* Ta at the Σ11 (113)[11̄0] symmetric tilt grain boundary of fcc Cu, 1 solute atom per 0.85 nm²: DFT-PBEsol (remark: only its sign in r2SCAN was checked against measurements) Rice-Wang change in the work of separation per solute atom (negative if embrittling) (solute left where the cleavage finds it) 1.27 eV
* S at the Σ11 (113)[11̄0] symmetric tilt grain boundary of fcc Ir, 1 solute atom per 0.86 nm²: DFT-PBEsol (remark: only its sign in r2SCAN was checked against measurements) Rice-Wang change in the work of separation per solute atom (negative if embrittling) (solute at its most stable site on either fracture surface) -3.93 eV
* B at the Σ11 symmetric tilt grain boundary of bcc Mo with boundary plane (332) and tilt axis [11̄0], 1 solute atom per 0.93 nm²: RPBE (remark: only its sign in r2SCAN was checked against measurements) Rice-Wang change in the work of separation per solute atom (negative if embrittling) (solute at its most stable site on either fracture surface) 0.31 eV
* H-doped Rh Σ5 (310)[001] symmetric tilt grain boundary (fcc), 1 solute atom per 0.91 nm²: DFT-PBEsol (remark: only its sign in r2SCAN was checked against measurements) Rice-Wang change in the work of separation per solute atom (negative if embrittling) (solute at its most stable site on either fracture surface) -0.45 eV